{"compound": "K3GdBr6", "space_group": "C2", "method": "r2SCAN+rVV10", "conduction-band density-of-states effective mass [m0]": 26, "effective density of states at the conduction band edge at 300 K [per cm³]": 3.4e+21, "gap to the next-higher conduction band in the same spin channel [eV]": 0.05, "separation between the spin-up and spin-down conduction band minima [eV]": 1.08, "valence-band hole effective mass [m0]": 5.5, "valence-band density-of-states effective mass [m0]": 5.3}
{"compound": "RbK2VF6", "space_group": "P21/c", "method": "r2SCAN+U", "conduction-band density-of-states effective mass [m0]": 27, "effective density of states at the conduction band edge at 300 K [per cm³]": 3.5e+21, "gap to the next-higher conduction band in the same spin channel [eV]": 0.00, "separation between the spin-up and spin-down conduction band minima [eV]": 1.24, "valence-band density-of-states effective mass [m0]": 27, "Nv at 300 K [per cm³]": 3.6e+21}
{"compound": "NaAlSeS", "space_group": "Cc", "method": "r²SCAN", "conduction-band density-of-states effective mass [m0]": 0.28, "effective density of states at the conduction band edge at 300 K [per cm³]": 3.6e+18, "energy offset of the second conduction band from the first [eV]": 0.43, "valence-band hole effective mass [m0]": 1.8, "valence-band density-of-states effective mass [m0]": 3.6, "Nv at 300 K [per cm³]": 1.7e+20}
{"compound": "GeClF3", "space_group": "P21", "method": "r2SCAN+rVV10", "conduction-band density-of-states effective mass [m0]": 0.73, "effective density of states at the conduction band edge at 300 K [per cm³]": 1.6e+19, "energy offset of the second conduction band from the first [eV]": 1.05, "valence-band hole effective mass [m0]": 13, "valence-band density-of-states effective mass [m0]": 18, "Nv at 300 K [per cm³]": 1.9e+21}